{"formula": "SrLaCu2Sb2", "sg": "P-3m1", "xc": "BLYP", "near-Fermi-level density of states (DOS, window half-width ≈ 0.4 eV) [states/eV per atom]": 0.377}
{"formula": "cubic Cu₃AsS₄", "sg": "P4̄3m", "xc": "TPSS", "remark": "doubtful: the average over energy may be far from the value at the Fermi level itself, and can even change the other way", "near-Fermi-level density of states (DOS, window half-width ≈ 0.4 eV) [states/eV per atom]": 0.366}
{"formula": "vanadium aluminum carbide MAX phase", "sg": "P6₃/mmc", "case": "Y-for-vanadium substitution, site fraction 1/16", "xc": "GGA-PBEsol", "near-Fermi-level density of states (DOS, window half-width ≈ 0.4 eV) [states/eV per atom]": 0.540}
{"formula": "1T-tantalum disulfide", "sg": "P3̄m1", "case": "Pb-for-Ta substitution, 25% Pb doping", "xc": "PBEsol+SOC", "near-Fermi-level density of states (DOS, window half-width ≈ 0.4 eV) [states/eV per atom]": 0.308}
{"formula": "tetragonal CaRhGe₃", "sg": "I4mm", "case": "Mg-for-Ca substitution, site fraction 1/5", "xc": "HSE", "near-Fermi-level density of states (DOS, window half-width ≈ 0.4 eV) [states/eV per atom]": 0.317}
{"formula": "tetragonal FeNi₇", "sg": "I4/mmm", "xc": "r²SCAN", "near-Fermi-level density of states (DOS, window half-width ≈ 0.4 eV) [states/eV per atom]": 0.866, "electron spin polarization in an energy window around EF [%]": -68.44, "highest spin magnetic moment among all atomic sites [μB]": 3.165}
{"formula": "tetragonal MgMoRh₂", "sg": "P4/mmm", "xc": "vdW-DF2", "near-Fermi-level density of states (DOS, window half-width ≈ 0.4 eV) [states/eV per atom]": 0.676}
{"formula": "trigonal Nb₂Mo₂S₃Se₅", "sg": "P3m1", "case": "As-for-Se substitution (site 2 of 5), site fraction 1/15", "xc": "r²SCAN+rVV10", "near-Fermi-level density of states (DOS, window half-width ≈ 0.4 eV) [states/eV per atom]": 0.548}
{"formula": "tetragonal Au₆Si", "sg": "P4/mmm", "case": "neutral Si-site vacancy, 28 atoms per supercell", "xc": "AM05", "near-Fermi-level density of states (DOS, window half-width ≈ 0.4 eV) [states/eV per atom]": 0.296}
{"formula": "tetragonal CuSnO₂", "sg": "P4mm", "xc": "TM", "near-Fermi-level density of states (DOS, window half-width ≈ 0.4 eV) [states/eV per atom]": 0.455}
{"formula": "tetragonal Ti₄Nb₄Rh", "sg": "I4/mmm", "xc": "GGA-PBEsol", "near-Fermi-level density of states (DOS, window half-width ≈ 0.4 eV) [states/eV per atom]": 1.331}
{"formula": "orthorhombic SrFe₂In₃", "sg": "Cmcm", "case": "Cd-for-In substitution (8-fold site), site fraction 1/12", "xc": "HSE", "remark": "not the ground state", "near-Fermi-level density of states (DOS, window half-width ≈ 0.4 eV) [states/eV per atom]": 0.328, "electron spin polarization in an energy window around EF [%]": -18.35, "total magnetic moment per cell [μB]": 23.32, "highest spin magnetic moment among all atomic sites [μB]": 3.145}